{"formula": "TiCoGe", "sg": "P-62m", "case": "ε_[0001] = +0.8%, uniaxial", "xc": "DFT-PBEsol", "net spin moment [μB per atom]": 0.0}
{"formula": "CdPb4S5", "sg": "I4/mmm", "xc": "DFT-PBEsol", "electron band mass [m₀]": 0.24}
{"formula": "W4S4Te3Se", "sg": "Cm", "case": "ε_[010] = -1.6%, uniaxial", "xc": "HSE06+D3(BJ)", "calculated bandgap energy [eV]": 0.3}
{"formula": "Ge2SnC2", "sg": "C2/m", "xc": "DFT (r2SCAN)", "E_f [eV atom⁻¹]": 0.7}
{"formula": "Mg2Pt4B", "sg": "Cmmm", "case": "-3% (001) biaxial strain", "xc": "DFT (r2SCAN)", "unit-cell edge length a [angstrom]": 4.046, "unit cell dimension b [angstrom]": 11.54, "unit-cell parameter c [angstrom]": 4.303, "calculated density [g/cc]": 13.88, "mean nearest-neighbor separation [angstrom]": 2.246, "smallest first-neighbour distance of platinum [angstrom]": 2.023}
{"formula": "Mg4CdSe2Te3", "sg": "R3m", "xc": "DFT (r2SCAN)", "calculated density [g/cc]": 4.015, "mean nearest-neighbor separation [angstrom]": 2.676, "unit-cell edge length a [angstrom]": 4.446, "unit-cell parameter c [angstrom]": 54.40, "average Mg-site bond length (4 nearest neighbors) [angstrom]": 2.721}
{"formula": "Fe3Co4Ga", "sg": "P4/mmm", "xc": "BEEF-vdW", "near-Fermi-level density of states (DOS, window half-width ≈ 0.2 eV) [states/eV per atom]": 0.521, "spin polarization near the Fermi level [%]": -36.93, "maximum site-projected spin moment [μ_B]": 2.781, "E_MAE (easy axis > 0) [meV atom⁻¹]": -0.008, "uniaxial magnetocrystalline anisotropy constant K_u (positive for easy axis) [MJ/m³]": -0.123, "orbital moment m_orb of the most strongly magnetic element [μ_B]": 0.055}
{"formula": "HfVSeTe3", "sg": "Pm", "xc": "hybrid DFT (HSE06)", "net spin moment [μB per atom]": 0.3}